Simulation summary

1. •Si≡Si3 defect near the SiO₂/Si(001) interface in model 3, 0.8 Å into the Si from interface 2, total charge +1, reaction: Si-H + H in a bond of the channel → bare Si + H2: r²SCAN + harmonic transition-state theory (remark: one path at one site in one model; the H2 is bound to the site; the reactants have a lower arrangement; only H's modes are counted; no tunnelling; the same calculation in HSE06 missed its lab check) forward kinetic isotope effect, kH/kD, at 125 °C 2.0, forward kinetic isotope effect, kH/kD, at 400 °C 1.7
2. a-Al₂O₃/a-SiO₂ interface with a nearby oxygen vacancy, 0.5 Å into the amorphous SiO2 from interface 1, total charge +1, reaction: H in the O vacancy → the vacancy + H on a nearby anion: r²SCAN + harmonic transition-state theory (remark: one path at one site in one model; more than one step, with one saddle converged; only H's modes are counted; no tunnelling; not checked against measurements) forward kinetic isotope effect, kH/kD, at 125 °C 1.8, forward kinetic isotope effect, kH/kD, at 400 °C 1.6
3. N vacancy near the interface of SiO₂ on polar Al₀.₂₅Ga₀.₇₅N surfaces, 1.3 Å into the Al0.25Ga0.75N from interface 1, the metal face, (0001), of Al0.25Ga0.75N against SiO2, total charge +1, reaction: the N vacancy + H2 → 2 H on its cations: r²SCAN + harmonic transition-state theory (remark: one path at one site in one model; only H's modes are counted; no tunnelling; not checked against measurements) forward kinetic isotope effect, kH/kD, at 125 °C 2.2, forward kinetic isotope effect, kH/kD, at 400 °C 2.1, reverse-rate isotope ratio, H over D, at T = 125 °C 1.3, reverse-rate isotope ratio, H over D, at T = 400 °C 1.4
4. a-HfO₂/a-In₃GaZn₂O₈ interface with a nearby oxygen vacancy, 2.8 Å into the amorphous In3GaZn2O8 from interface 2, total charge +1, reaction: H in the O vacancy → the vacancy + H on a nearby anion: r²SCAN + harmonic transition-state theory (remark: one path at one site in one model; the reactants have a lower arrangement; only H's modes are counted; no tunnelling; not checked against measurements) forward kinetic isotope effect, kH/kD, at 125 °C 1.8, forward kinetic isotope effect, kH/kD, at 400 °C 1.6
5. O vacancy near the interface in HfO₂/SiO₂/Si(001), 4.5 Å into the amorphous HfO2 from interface 2, the first interface of SiO2 with HfO2, total charge 0, reaction: the O vacancy + H2 → 2 H on its cations: r²SCAN + harmonic transition-state theory (remark: one path at one site in one model; only H's modes are counted; no tunnelling; not checked against measurements) forward kinetic isotope effect, kH/kD, at 125 °C 2.2, forward kinetic isotope effect, kH/kD, at 400 °C 1.9, reverse-rate isotope ratio, H over D, at T = 125 °C 1.6, reverse-rate isotope ratio, H over D, at T = 400 °C 1.4
6. a Ga dangling bond (backed by three N) near the interface of Al2SiO5 on GaN(0001), 0.9 Å into the GaN from interface 1, the Ga face, (0001), of GaN against Al2SiO5, total charge 0, reaction: Ga• + H2 → Ga-H + H: r²SCAN + harmonic transition-state theory (remark: one path at one site in one model; the released atom ends up bonded, not free; only H's modes are counted; no tunnelling; not checked against measurements) forward kinetic isotope effect, kH/kD, at 125 °C 4.4, forward kinetic isotope effect, kH/kD, at 400 °C 2.6
7. missing O atom near the interface of an Al₂O₃ film on Ge(001), 0.4 Å into the amorphous Al2O3 from interface 1, the upper (001) face of Ge against Al2O3, total charge 0, reaction: among the atoms of the O vacancy + H2, a step that breaks Ge-H, Ge-H and Al-O and forms Ge-H, Ge-H, Ge-O, O-Al, Al-O and Al-H: r²SCAN + harmonic transition-state theory (remark: one path at one site in one model; a more direct path may be much lower; only H's modes are counted, with one too many at the saddle; no tunnelling; not checked against measurements) forward kinetic isotope effect, kH/kD, at 125 °C 1.8, forward kinetic isotope effect, kH/kD, at 400 °C 1.3, reverse-rate isotope ratio, H over D, at T = 125 °C 1.6, reverse-rate isotope ratio, H over D, at T = 400 °C 1.2
8. Si dangling bond (Si_2Ge≡Si•) near the interface between nitrided SiO₂ and Si₀.₇₅Ge₀.₂₅(110) strained to the Si lattice, 0.6 Å into the Si0.75Ge0.25 from interface 1, total charge 0, reaction: Si• + H2 → Si-H + H: r²SCAN + harmonic transition-state theory (remark: one path at one site in one model; the released atom ends up bonded, not free; only H's modes are counted; no tunnelling; the same calculation in HSE06 missed its lab check) forward kinetic isotope effect, kH/kD, at 125 °C 4.9, forward kinetic isotope effect, kH/kD, at 400 °C 2.9, reverse-rate isotope ratio, H over D, at T = 125 °C 3.3, reverse-rate isotope ratio, H over D, at T = 400 °C 2.0
9. missing O atom near the interface of a Si₄O₅N₂ film on Si(001), 1.9 Å into the amorphous Si4O5N2 from interface 1, total charge 0, reaction: among the atoms of Si-Si + H2O, a step that breaks Si-Si and O-H and forms Si-H and Si-H: r²SCAN + harmonic transition-state theory (remark: one path at one site in one model; a more direct path may be much lower; only H's modes are counted; no tunnelling; not checked against measurements) forward kinetic isotope effect, kH/kD, at 125 °C 4.6, forward kinetic isotope effect, kH/kD, at 400 °C 2.6, reverse-rate isotope ratio, H over D, at T = 125 °C 2.1, reverse-rate isotope ratio, H over D, at T = 400 °C 1.7
10. •Ge≡Ge3 defect near the SiO₂/Ge(001) interface, 0.7 Å into the Ge from interface 1, total charge +1, reaction: Ge-H + H in a bond of the channel → bare Ge + H2: r²SCAN + harmonic transition-state theory (remark: one path at one site in one model; only H's modes are counted; no tunnelling; not checked against measurements) forward kinetic isotope effect, kH/kD, at 125 °C 2.0, forward kinetic isotope effect, kH/kD, at 400 °C 1.7, reverse-rate isotope ratio, H over D, at T = 125 °C 2.8, reverse-rate isotope ratio, H over D, at T = 400 °C 2.2
11. Si dangling bond (three O back bonds) near the interface of SiO₂ with the polar faces of 4H-SiC, 4.6 Å into the amorphous SiO2 from interface 1, the Si face, (0001), of 4H-SiC against SiO2, total charge 0, reaction: Si• + H2O → Si-OH + H: r²SCAN + harmonic transition-state theory (remark: one path at one site in one model; a higher saddle may be missing; more than one step, with one saddle converged; only H's modes are counted, with one too many at the saddle; no tunnelling; not checked against measurements) forward kinetic isotope effect, kH/kD, at 125 °C 1.1, forward kinetic isotope effect, kH/kD, at 400 °C 1.0, reverse-rate isotope ratio, H over D, at T = 125 °C 0.2, reverse-rate isotope ratio, H over D, at T = 400 °C 0.4
12. V_O near the Al₂O₃/InP(001) interface (In-terminated InP), 0.1 Å into the amorphous Al2O3 from interface 1, the upper cation-terminated (001) face of InP against Al2O3, total charge +1, reaction: H in the O vacancy → the vacancy + H on a nearby anion: r²SCAN + harmonic transition-state theory (remark: one path at one site in one model; only H's modes are counted; no tunnelling; not checked against measurements) forward kinetic isotope effect, kH/kD, at 125 °C 2.1, forward kinetic isotope effect, kH/kD, at 400 °C 1.7